Simulation summary

Q: What does r²SCAN give for intermetallic ZrCu5Al7 (Imm2)?
A: The density is 5.40 g/cm³, the energy above competing phases is 2 meV/atom, the cohesive energy is 4.22 eV/atom and the states at Fermi level is 0.22 per eV per atom.

Task: estimate the r2SCAN+rVV10 result for LiCuCl4 (P21/c).
Answer: density 2.90 g/cm³, energy above competing phases 46 meV/atom and cohesive energy 2.92 eV/atom

Q: What does r2SCAN+rVV10 give for the barium strontium oxide Ba3Sr4O7 (Immm)?
A: The density is 5.54 g/cm³, the energy above competing phases is 36 meV/atom and the cohesive energy is 5.37 eV/atom.

Q: What does r²SCAN give for the hafnium copper germanide HfCuGe2 (P4/nmm)?
A: The density is 9.96 g/cm³, the energy above competing phases is -3 meV/atom, the cohesive energy is 4.92 eV/atom and the states at Fermi level is 0.36 per eV per atom.

Task: estimate the r2SCAN+rVV10 result for RaBa(O2)2 (Cmmm).
Answer: density 6.93 g/cm³, energy above competing phases 8 meV/atom and cohesive energy 4.65 eV/atom

Q: What does r²SCAN give for the hafnium germanide HfGe (Cmcm)?
A: The density is 11.51 g/cm³, the energy above competing phases is 23 meV/atom, the cohesive energy is 5.79 eV/atom and the states at Fermi level is 0.30 per eV per atom.

Task: estimate the r²SCAN result for intermetallic Ni3Ir2 (R-3m).
Answer: density 14.98 g/cm³, energy above competing phases 58 meV/atom, cohesive energy 5.60 eV/atom and states at Fermi level 1.04 per eV per atom

Task: estimate the r²SCAN result for YPd3Au2 (P6/mmm).
Answer: density 11.88 g/cm³, energy above competing phases 101 meV/atom, cohesive energy 4.42 eV/atom and states at Fermi level 0.47 per eV per atom

Q: What does r²SCAN give for the nickel titanium nitride NiTi6N4 (I4/mmm)?
A: The density is 5.55 g/cm³, the energy above competing phases is 62 meV/atom, the cohesive energy is 6.23 eV/atom and the states at Fermi level is 0.43 per eV per atom.

Task: estimate the r²SCAN result for magnesium pyroarsenate (C2).
Answer: density 3.97 g/cm³, energy above competing phases -5 meV/atom and cohesive energy 4.69 eV/atom
As measured, Mg2As2O7 (thortveitite type, C2/m) has a density of 4.004 g/cm³ (X-ray density).

Q: What does r²SCAN give for the neodymium osmium telluride Nd6OsTe2 (P-62m)?
A: The density is 8.23 g/cm³, the energy above competing phases is 7 meV/atom and the states at Fermi level is 0.80 per eV per atom.

Q: What does r²SCAN give for TcSi7O16 (P1)?
A: The density is 2.47 g/cm³, the energy above competing phases is 141 meV/atom and the cohesive energy is 6.23 eV/atom.

Task: estimate the GGA-PBEsol result for CsCl-type PdIn.
Answer: density 10.73 g/cm³, energy above competing phases 9 meV/atom and states at Fermi level 0.34 per eV per atom

Q: What does r²SCAN give for the yttrium selenide Y5Se3 (Pnma)?
A: The density is 5.81 g/cm³, the energy above competing phases is 242 meV/atom, the cohesive energy is 4.80 eV/atom and the states at Fermi level is 0.61 per eV per atom.

Q: What does r2SCAN+rVV10 give for Ag16Sn7TcTe8S16 (Fmm2)?
A: The density is 5.49 g/cm³, the energy above competing phases is 97 meV/atom and the cohesive energy is 3.36 eV/atom.

Task: estimate the r²SCAN result for AgInAl4Se8 (F-43m).
Answer: density 5.02 g/cm³, energy above competing phases 39 meV/atom and cohesive energy 3.69 eV/atom